First-principles data

PBE+D3(BJ) predicts that Li$_{3}$As (lithium arsenide) [No. 191] has a calculated largest spacing between adjacent energy levels near the Fermi level of 0.966 eV and a calculated occupied-unoccupied gap of 0.966 eV.
r2SCAN predicts that ordered RhSi$_{0.5}$Ge$_{0.5}$ [No. 26] has a cell volume per atom of 14.3 Å^3/atom.
HSE06 gives the (110) facet of NaCl-type holmium monosulfide (3.9 Å film) a net spin moment of 1.50 μB per atom.
MACE-MPA-0 (machine-learned potential) gives Bi$_{2}$KCsO$_{6}$ [No. 225] a G$_{VRH}$ of 45.04 GPa, a VRH Young's modulus of 110.6 GPa, a frequency of the highest optical mode at Γ in the computed cell of 531.0 cm⁻¹, a Voigt-Reuss-Hill Poisson ratio ν$_{VRH}$ of 0.228, a longitudinal wave velocity of the polycrystalline aggregate of 4.345 km s⁻¹ and a polycrystalline transverse sound velocity of 2.579 km s⁻¹.
PBE+D3 gives the (100) facet of β-NaFeO2-type magnesium silicon nitride (10.6 Å film) an ionisation energy of 4.57 eV.
PBEsol gives the (111) facet of Ni (nickel) [No. 225] (10.2 Å film) a net spin moment of 0.65 μB per atom.
PBE+D3(BJ) predicts that α-hafnium nitride bromide has a calculated minimum direct energy gap of 2.128 eV.
PBE gives the (001) surface of rock-salt AgCl [Fm-3m] (16.3 Å film) an E$_{vac}$ − E$_{CBM}$ of 4.48 eV. When AgCl (Fm-3m) is measured, the electron affinity is 3 eV.